DFT results

DFT (PBEsol) predicts that NaRhTe₂ (sodium rhodium telluride) (R3̄m) (remark: doubtful: the gap is so narrow that the bands may be inverted) has a harmonic mean of the directional hole effective masses of 0.562 m_0.
r²SCAN+SOC predicts that CsKAgAs (cesium potassium silver arsenide) (Ama2) (remark: doubtful) has a harmonic mean of the directional hole effective masses of 2.600 m_0.
r²SCAN+D3(BJ) predicts that Al₂NP (Pmc2₁) has a harmonic mean of the directional hole effective masses of 0.445 m_0.
WC predicts that AgScS2 (I-42d) has a harmonic mean of the directional hole effective masses of 1.069 m_0 and a highest Γ-point phonon frequency of the simulation cell of 359.3 cm^-1.
DFT (PBEsol) predicts that AcSBr (P4/nmm) has a harmonic mean of the directional hole effective masses of 0.849 m_0, a G_VRH of 18.06 GPa, a Hill-averaged Young's modulus of 48.45 GPa, a C11 of 75.68 GPa and a C12 of 52.97 GPa.
mBJ predicts that Pb2SiO4 (I4/mmm) has a harmonic mean of the directional hole effective masses of 0.862 m_0.
BLYP gives Li2GeS3 (Imm2) a harmonic mean of the directional hole effective masses of 1.249 m_0, a G_VRH of 16.43 GPa, a Hill-averaged Young's modulus of 42.06 GPa, a Poisson's ratio (Voigt–Reuss–Hill average) of 0.280 and a longitudinal sound speed in the polycrystalline material of 4.789 km s⁻¹.
r²SCAN+rVV10 gives Li₄KCsAsP (Pmm2) (remark: doubtful) a harmonic mean of the directional hole effective masses of 0.508 m_0.
DFT (PBEsol) predicts that Ca₂Sr₂SiGeO₈ (C2) (remark: doubtful) has a harmonic mean of the directional hole effective masses of 1.883 m_0.
PBEsol+D4 gives AlB₄N₅ (R3m) a harmonic mean of the directional hole effective masses of 0.978 m_0.
rev-vdW-DF2 gives CsNaK₄I₆ (cesium sodium potassium iodide) (C2/m) a harmonic mean of the directional hole effective masses of 1.070 m_0.
r2SCAN meta-GGA predicts that CdHe₂TiF₆ (Fm3̄m) (remark: doubtful) has a harmonic mean of the directional hole effective masses of 1.084 m_0.
rev-vdW-DF2 predicts that AuAlS2 (C2/c) has a harmonic mean of the directional hole effective masses of 0.445 m_0.
mBJ predicts that LiTl2AlF6 (Fm-3m) has a harmonic mean of the directional hole effective masses of 2.622 m_0.
AM05 predicts that Ba4O3 (P-43m) (remark: doubtful: the gap is so narrow that the bands may be inverted) has a harmonic mean of the directional hole effective masses of 0.501 m_0.
r²SCAN+rVV10 gives AuCoS₂ (gold cobalt sulfide) (P6₃/mmc) a harmonic mean of the directional hole effective masses of 0.838 m_0.
DFT (PBEsol) gives BaSrCdBr₆ (barium strontium cadmium bromide) (Imm2) (remark: doubtful) a harmonic mean of the directional hole effective masses of 1.026 m_0.
r2SCAN meta-GGA predicts that Li₂MgCl₄ (lithium magnesium chloride) (Cmmm) (remark: doubtful) has a harmonic mean of the directional hole effective masses of 1.532 m_0.
TASK predicts that AlIn₃Sb₃As (Cm) has a harmonic mean of the directional hole effective masses of 0.124 m_0.
TASK gives Li2LaYTe4 (P2/m) a harmonic mean of the directional hole effective masses of 0.658 m_0.
HSE06+D3(BJ) predicts that TiZrHf₂S₄Se₄ (P1) has a harmonic mean of the directional hole effective masses of 0.296 m_0.
DFT-LDA gives CsRb2RhF6 (R-3) (remark: doubtful) a harmonic mean of the directional hole effective masses of 8.634 m_0.
MS1 predicts that AlInGaBAs4 (Pm) (remark: doubtful) has a harmonic mean of the directional hole effective masses of 0.155 m_0.
r2SCAN meta-GGA gives RbK₂P (rubidium potassium phosphide) (Fm3̄m) (remark: doubtful) a harmonic mean of the directional hole effective masses of 1.163 m_0.
r²SCAN+D3(BJ) gives Ba3SrI4Br4 (Pm) a harmonic mean of the directional hole effective masses of 0.914 m_0.
r2SCAN meta-GGA predicts that LiYPdSi (F-43m) has a harmonic mean of the directional hole effective masses of 0.240 m_0.
DFT (PBEsol) predicts that FrLuTe2 (P63/mmc) has a harmonic mean of the directional hole effective masses of 0.356 m_0, a G_VRH of 17.80 GPa, a Hill-averaged Young's modulus of 44.71 GPa, a C11 of 49.10 GPa and a C12 of 18.52 GPa.
DFT-LDA predicts that Al4PAs2Sb (R3m) has a harmonic mean of the directional hole effective masses of 0.259 m_0.
HLE17 predicts that Cs₂KCo₃Se₆ (cesium potassium cobalt selenide) (C2/m) has a harmonic mean of the directional hole effective masses of 0.782 m_0.
DFT (PBEsol) gives Na₂Ag₂ThS₄ (sodium silver thorium sulfide) (C2/m) a harmonic mean of the directional hole effective masses of 0.707 m_0, a G_VRH of 16.72 GPa, a Hill-averaged Young's modulus of 43.57 GPa, a Poisson's ratio (Voigt–Reuss–Hill average) of 0.303 and a longitudinal sound speed in the polycrystalline material of 3.378 km s⁻¹.
r2SCAN meta-GGA predicts that Ag₃ScIn₂Se₆ (silver scandium indium selenide) (C2/m) has a harmonic mean of the directional hole effective masses of 0.761 m_0 and an enthalpy of mixing ΔH_mix from the R3̄m end members AgScSe₂ and AgInSe₂ of 16.54 meV per atom.
r2SCAN meta-GGA predicts that Fr₂MgZnI₆ (francium magnesium zinc iodide) (P3̄m1) has a harmonic mean of the directional hole effective masses of 1.047 m_0, a highest Γ-point phonon frequency of the simulation cell of 225.9 cm^-1 and an enthalpy of mixing ΔH_mix from the P63/mmc end members FrMgI₃ and FrZnI₃ of -0.037 meV per atom.